First-principles data

Compound & Space group & Case & Method & Remark & Pair association energy (negative favors association) [eV] \\
\hline
Ag4Te11SI4 & P1 & close pair & SOGGA & doubtful: it includes the strain energy of another functional's geometry & -0.105 \\
In$_8$P$_2$SnAs$_5$ & P2 & closely spaced dopants & LDA & doubtful: it includes the strain energy of another functional's geometry & -0.277 \\
Ti4MoRh11 & P4/mmm & middle pair & MS0 & doubtful: it includes the strain energy of another functional's geometry & 0.090 \\
Co$_8$Al$_7$W intermetallic & I4/mmm & closely spaced dopants & EAM (force field) & - & -0.329 \\